Simulation summary

Within r2SCAN, Cr2Ga (I4/mmm) is found to have a ΔH<sub>f</sub> of -0.08 eV/atom.